According to rigid-ion Morse (force field), SrCaSn2O6 in I-42m has a volume per atom of 12.9 Å3/atom. According to PET-OMat-S (machine-learned potential), orthorhombic tungsten molybdenum nitride WMoN$_2$ in Pnnm (+1.6% (001) biaxial strain) has a volume per atom of 10.3 Å3/atom.